Crystal & Case & Functional & Magnetic moment within the MoBr's atomic spheres (at 16.59 fs) [μB] & Magnetic moment within the MoBr's atomic spheres (at 34.85 fs) [μB] & Magnetic moment within the MoBr's atomic spheres (at 54.97 fs) [μB] & Magnetic moment within the MoBr's atomic spheres (at 77.32 fs) [μB] & Magnetic moment within the MoBr's atomic spheres (at 101.84 fs) [μB] & Magnetic moment within the MoBr's atomic spheres (at 132.19 fs) [μB] \\
\hline
pristine Mo(110) after an uptake of 1.2 Br atoms nm⁻² & recoil ejection of MoBr from the surface, kick along the outward normal to the group MoBr as a whole with ligands that it shared with its neighbours, which has 10 Mo-Mo and 2 Br-Mo bonds to the surface and whose Mo lies 2.09 Å below the highest atom, 0.84 nm² cell at 0 K, one trajectory after a recoil of 9.467 eV & r2SCAN molecular dynamics & 0.00 & 1.25 & 2.49 & 3.22 & 3.47 & 3.69 \\